Calculated properties

With one-shot HSE06 on r2SCAN+rVV10 orbitals and geometries, we obtain for an isolated slab with 6 metal-atom layers built from bulk non-polar Pbcn Hf0.5Zr0.5O2 in the (100) orientation (indexed with a = 4.9 Å, b = 5.7 Å, c = 5.2 Å, alternating Hf/Zr layers, coverage of 2 H2O per 30 Å² surface cell on each side) (remark: not checked against measurements; sensitive to the arrangement of H; the k-mesh can miss a band edge) an ionization energy averaged over both surfaces of 8.28 eV, an electron affinity referenced to the mean vacuum level of the two surfaces of 1.74 eV and a computed band gap Eg (counting any surface states) of 6.54 eV.
With r2SCAN+rVV10, we obtain for a free-standing (010) film of 6 cation layers cut from monoclinic (P21/c) ZrO2 (with 2 NH3 taken up on each face per 27 Å² cell) (remark: not checked against measurements; sensitive to the arrangement of H; the k-mesh can miss a band edge) an ionization energy averaged over both surfaces of 4.59 eV, an electron affinity referenced to the mean vacuum level of the two surfaces of 0.65 eV and a computed band gap Eg (counting any surface states) of 3.95 eV.
Calculations on an unsupported 6-cation-layer (111) slab cleaved from ferroelectric o-HfO2 (Pca21) (polar along c, both faces bare) with r2SCAN+rVV10 (remark: the same calculation in HSE06 missed its lab check; the k-mesh can miss a band edge) yield an E_vac − E_VBM(bulk) at the positive polar surface of 6.05 eV and an ionisation energy from the bulk band edge (polarisation's negative face) of 8.76 eV.